Simulation summary

| compound | space group | system | method | result | observed |
|---|---|---|---|---|---|
| rhombohedral BiAgSeTe | R3m, No. 160 | neutral Te-on-Ag antisite, 28-atom supercell, referenced to the pure elements | DFT (LDA) | E_f 0.96 eV | - |
| tetragonal NaBH₄ | P4₂/nmc, No. 137 | (001) surface plane, 5.8 Å thick film | PBEsol+D3(BJ) | E_vac − E_VBM 6.67 eV | - |
| zinc-blende AlAs | F-43m | (110) surface, 14.1 Å film | DFT-PBEsol | electron affinity (EA) 4.52 eV | AlAs (zincblende, F-43m): electron affinity 3.5 eV (298 K) |
| Co6Ni2SiGe3 | Pm | - | DFT-PBEsol | ΔHf -0.32 eV per atom | - |
| rhombohedral tin silicide SnSi₃ | R3̄m, No. 166 | - | DFT (r2SCAN) | cell length a 4.047 angstrom; unit cell dimension c 39.83 angstrom | - |
| InGaZnO4 | R3m | Hg substituting for Ga, 1 in 4 | DFT-PBEsol | theoretical widest band gap in the vicinity of the Fermi level 0.349 eV; theoretical HOMO-LUMO energy gap ΔEHL 0.000 eV | undoped InGaZnO4 (R-3m): band gap 3.5 eV (single crystal) |
| monoclinic Ba₄I₇Cl | Pm, No. 6 | - | DFT (r2SCAN) | K0 21 GPa | - |
| Bi₂Sb₂Se₃Te₃ | - | neutral Te-on-Se antisite (next to 3 Bi and 3 Sb) in a sheet, simulation box of 20 atoms | DFT (LDA) | theoretical widest band gap in the vicinity of the Fermi level 0.788 eV; theoretical HOMO-LUMO energy gap ΔEHL 0.788 eV | - |